Simulation summary

| Compound | Symmetry | Method | Atomic volume [A^3/atom] |
|---|---|---|---|
| NbOsSb | P-62m | r2SCAN | 18 |
| Ca2BeZn3P4 | P21/m | r2SCAN | 18 |